r2SCAN+rVV10 run on orthorhombic TiSnTe₃ (space group Pnma) finished: titanium electric field gradient (V_zz) = -2.02 ×10²¹ V/m², Ti quadrupolar asymmetry parameter η_Q = 0.32, abs(C_Q) for Ti = 12.0 MHz, highest nuclear quadrupole resonance frequency of titanium = 2.55 MHz, tin electric field gradient (V_zz) = -6.66 ×10²¹ V/m², Sn quadrupolar asymmetry parameter η_Q = 0.69
r2SCAN run on rhombohedral SrY₂Al₉ (space group R3̄m) finished: real relative permittivity (n² − k²) at 633 nm = -12, absorptive part ε_2 of the complex permittivity for 633 nm light = 27
r2SCAN run on orthorhombic LuNiSn₄ (space group Cmmm), 119Sn Mössbauer effect finished: average isomer shift relative to CaSnO₃ or SnO₂ = 2.07 mm/s
r2SCAN run on triclinic CsPuBS₄ (space group P1̄) finished: cell volume per atom = 24.8 Å^3/atom
r2SCAN run on orthorhombic Mg₃Ag₂Ga₂ (space group Immm) finished: first-neighbor distance r(Ga–Ga) = 2.52 Å, shortest Ag–Ga bond length = 2.62 Å, shortest Mg–Ag bond length = 2.85 Å, shortest Mg–Ga bond length = 2.91 Å
r2SCAN run on La4Ga3Al (space group Pmm2) finished: shortest Ga–Al bond length = 2.62 Å, first-neighbor distance r(Ga–Ga) = 2.62 Å, shortest La–Ga bond length = 3.25 Å, shortest La–Al bond length = 3.29 Å
r2SCAN run on tetragonal LaRu₂As₂ (space group P4/nmm) finished: average partial charge on lanthanum by Bader partitioning = 1.56 e, average partial charge on ruthenium by Bader partitioning = -0.39 e, average partial charge on arsenic by Bader partitioning = -0.39 e
r2SCAN+rVV10 run on orthorhombic La₂PSe (space group Pmmn) finished: phosphorus electric field gradient (V_zz) = 1.11 ×10²¹ V/m², P quadrupolar asymmetry parameter η_Q = 0.48, selenium electric field gradient (V_zz) = -1.27 ×10²¹ V/m², Se quadrupolar asymmetry parameter η_Q = 0.57
r2SCAN+U run on monoclinic CoGeAsO₆ (space group C2/c) finished: average partial charge on cobalt by Bader partitioning = 1.83 e, average partial charge on germanium by Bader partitioning = 2.56 e, average partial charge on arsenic by Bader partitioning = 2.89 e, average partial charge on oxygen by Bader partitioning = -1.21 e
r2SCAN+rVV10 run on monoclinic C₁₀H₆Cl₄O₂P₂ (space group P2₁) finished: elastic modulus c11 = 16.0 GPa, elastic modulus c12 = 9.9 GPa, elastic modulus c13 = 7.9 GPa, elastic modulus c22 = 19.5 GPa, elastic modulus c23 = 7.5 GPa, elastic modulus c33 = 16.8 GPa
r2SCAN run on rhombohedral CrSbSe₂ (space group R3̄m) finished: Cr 3d orbital occupancy per atom = 4.8, Cr 3d-band center vs. E_F (occupied states) = -2.49 eV, Sb 5s orbital occupancy per atom = 1.9, Sb 5s-band center vs. E_F (occupied states) = -8.89 eV, Sb 5p orbital occupancy per atom = 2.8, Sb 5p-band center vs. E_F (occupied states) = -2.82 eV
r2SCAN run on hexagonal Sc₆Sn₂Sb (space group P6̄2m) finished: shortest Sc–Sb bond length = 2.88 Å, shortest Sc–Sn bond length = 2.91 Å